DFT (r2SCAN) gives triclinic Bi6CdO4(PO4)4 (No. 2) a volume of 13.5 Å3/atom.